With rev-vdW-DF2, we obtain for PH2 adsorbed on Cu(111) (remark: this method missed its lab check) an energy of formation from PH₃(g) and H₂(g) of -0.72 eV.

With rev-vdW-DF2, we obtain for CH₃C(CH₂)NC(CH₃)N on the Al/Ni-terminated (110) surface of NiAl (remark: this method missed its lab check) a ΔE_f (vs. CH₄(g), NH₃(g), H₂(g)) of 4.79 eV.

With rev-vdW-DF2, we obtain for Rh(EtCp) adsorbed on Rh(211) (remark: this method missed its lab check) a formation energy w.r.t. Rh(s) + CH₄(g) + H₂(g) of 4.69 eV.

Calculations on interstitial O in amorphous InGaZnO4 (cooled at 270 K/ps) (at a site where it rests at charge 0 as a peroxide ion, with O bonded to In at 2.16 Å, In at 2.19 Å, Zn at 2.37 Å, and O bonded to Zn at 1.96 Å, Zn at 2.06 Å, Fermi level at the conduction band minimum, against ½O2) with HSE06 (relaxed in HSE06) (remark: a learned potential made the glass; not checked against measurements, and a related check on crystals missed; one site in one model; a lower form of another sort isn't counted) yield a formation energy of the defect in the -1 charge state of 0.27 eV.

Calculations on Hf(HN(CH3)2)(N(CH3)2)N adsorbed on Hf/N-terminated HfN(100) with r2SCAN+rVV10//rev-vdW-DF2 (remark: the same calculation in rev-vdW-DF2 missed its lab check; the program warned about an electronic state) yield a formation energy (reference phases: Hf(s), CH₄(g), NH₃(g), H₂(g)) of 0.82 eV.

Calculations on AlH adsorbed on Ir(111) with rev-vdW-DF2 (remark: this method missed its lab check) yield an energy of formation from Al(s) and H₂(g) of -1.72 eV.

Calculations on CCHCH₂CCCH₂CH₂CO on Ru(0001) with r2SCAN+rVV10//rev-vdW-DF2 (remark: the same calculation in rev-vdW-DF2 missed its lab check) yield a ΔE_f (vs. CH₄(g), H₂O(g), H₂(g)) of 7.32 eV.

With DFT (r2SCAN), we obtain for a vacant N site close to the coherent, pseudomorphic Al₀.₂₅Ga₀.₇₅N/GaN(0001) interface (0.9 Å into the GaN from interface 2, the N face, (000-1), of GaN against Al0.25Ga0.75N, at a site bonded to 1 Al + 3 Ga, Fermi level at the VBM of GaN, against N2 molecules) (remark: one site in one model; not checked against measurements) a formation energy, charge state +3 of 2.25 eV, a formation energy, charge state +2 of 2.29 eV, a formation energy, charge state +1 of 2.21 eV, a formation energy, charge state 0 of 4.73 eV and a formation energy, charge state -1 of 7.51 eV.

With rev-vdW-DF2, we obtain for BN on Mo(321) (remark: this method missed its lab check) a ΔE_f (vs. BH₃(g), NH₃(g), H₂(g)) of -2.85 eV.

Calculations on CH3NC(CH2)NCH3 adsorbed on Si-terminated IrSi(011) (axes b < a < c) with RPBE//rev-vdW-DF2 (remark: the same calculation in rev-vdW-DF2 missed its lab check) yield a ΔE_f (vs. CH₄(g), NH₃(g), H₂(g)) of 5.61 eV.

Calculations on surface-bound Mo(HI)(NH)I₂ on (001)-oriented, Mo/N-terminated beta-phase Mo₂N with r2SCAN+rVV10//rev-vdW-DF2 (remark: the same calculation in rev-vdW-DF2 missed its lab check; a bond is so stretched that an adsorbate may be little more than its pieces; the program warned about an electronic state; some starts fell apart, so it may be short-lived) yield a formation energy (reference phases: Mo(s), HI(g), NH₃(g), H₂(g)) of -5.05 eV.

Calculations on a Si vacancy near the interface of HfO2/SiO2 on Si0.75Ge0.25(001) strained to Si (7.3 Å into the Si0.75Ge0.25 from interface 1, the upper (001) face of Si0.75Ge0.25 against SiO2, at a site bonded to 2 Ge + 2 Si, Fermi level at the VBM of Si0.75Ge0.25, against Si) with DFT (r2SCAN) (remark: one site in one model; not checked against measurements) yield a formation energy, charge state +2 of 3.93 eV.

With hybrid DFT (HSE06), we obtain for the C interstitial near the SiO₂/4H-SiC(112̄0) interface (2.2 Å into the amorphous SiO2 from interface 1, bonded to 1 O + 1 Si at charge +2, bonded to 1 O + 2 Si at charge -2, Fermi level at the VBM of 4H-SiC, against graphite) (remark: one site in one model; includes a wider rearrangement of the stack; the defect moves or rebonds away from this site; not checked against measurements) a formation energy, charge state +2 of 3.97 eV.

Calculations on CH₂CH on Si-terminated NiSi₂(111) with RPBE//rev-vdW-DF2 (remark: the same calculation in rev-vdW-DF2 missed its lab check) yield an energy of formation from CH₄(g) and H₂(g) of 2.42 eV.

With RPBE//rev-vdW-DF2, we obtain for CH₃CH₂CH₂C on Al-terminated Al₃Ti(110) (remark: the same calculation in rev-vdW-DF2 missed its lab check) an energy of formation from CH₄(g) and H₂(g) of 4.23 eV.

With HSE06 (relaxed in HSE06), we obtain for interstitial F in amorphous In-Ga oxide (In:Ga = 1:1) (at a site where it rests at charge -1 as a fluoride ion, with F bonded to In at 2.16 Å, In at 2.18 Å, Fermi level at the conduction band minimum, against ½F2) (remark: a learned potential made the glass; not checked against measurements; one site in one model; includes a lasting rearrangement of the glass) a formation energy of the defect in the -1 charge state of -3.17 eV.

With HSE06 (relaxed in HSE06), we obtain for F interstitial in amorphous In-Ga-Zn-O (In:Ga:Zn = 2:1:3) (site occupied as fluoride at defect charge -1, In cations 2.15, 2.17 and 2.62 Å from F, electron chemical potential at the CBM, ½F₂ reference state) (remark: a learned potential made the glass; not checked against measurements; one site in one model) a formation energy of the defect in the -1 charge state of -3.44 eV.

With r2SCAN+rVV10//rev-vdW-DF2, we obtain for Ru(dmbd)(CO)2 adsorbed on Ru/Si-terminated CsCl-type RuSi(110) (dmbd: 2,3-dimethylbutadiene) (remark: the same calculation in rev-vdW-DF2 missed its lab check) a formation energy (reference phases: Ru(s), CH₄(g), H₂O(g), H₂(g)) of 8.31 eV.

With hybrid DFT (HSE06), we obtain for an O vacancy near the interface of amorphous SiO2 on amorphous InGaZnO4 (model 2) (2.1 Å into the amorphous InGaZnO4 from interface 2, at a site bonded to 1 Ga + 2 In + 1 Zn, Fermi level at the VBM of amorphous InGaZnO4, against O2 molecules) (remark: one site in one model; not converged with the cell's size; a lower structure may be missing; not checked against measurements) a formation energy, charge state +2 of -2.49 eV.

Calculations on CH3CCHC(CH3)O adsorbed on Al-terminated θ-CuAl2(001) with RPBE//rev-vdW-DF2 (remark: the same calculation in rev-vdW-DF2 missed its lab check) yield a ΔE_f (vs. CH₄(g), H₂O(g), H₂(g)) of 5.09 eV.

Calculations on ScHI2 adsorbed on Al/Sc-terminated Al3Sc(111) with r2SCAN+rVV10//rev-vdW-DF2 (remark: the same calculation in rev-vdW-DF2 missed its lab check) yield a formation energy w.r.t. Sc(s) + HI(g) + H₂(g) of -5.78 eV.

With rev-vdW-DF2, we obtain for Si-terminated PtSi(011) slab (axes b < a < c) carrying adsorbed PtCl₂(CO) (remark: this method missed its lab check) a formation energy relative to Pt(s), CH₄(g), H₂O(g), HCl(g) and H₂(g) of 0.06 eV.

Calculations on interstitial F in amorphous In-Zn oxide (In:Zn = 5:1) (at a site where it rests at charge -1 as a fluoride ion, with F bonded to In at 2.17 Å, Zn at 2.27 Å, Zn at 2.35 Å, Fermi level at the conduction band minimum, against ½F2) with hybrid DFT (HSE06) (remark: a learned potential made the glass; not checked against measurements; one site in one model) yield a formation energy of the defect in the -1 charge state of -2.38 eV.

Calculations on extra H atom at an interstitial site near the amorphous Al₂O₃/amorphous In₃GaZn₂O₈ interface (2.3 Å deep in amorphous Al₂O₃ measured from interface 1, site bonded to 1 O for charge +1 and to 1 Ga + 1 In for charge -1, Fermi level at the VBM of amorphous In₃GaZn₂O₈, H₂ molecules as reservoir) with HISS (remark: one site in one model; not checked against measurements) yield a formation energy, charge state +1 of -3.46 eV.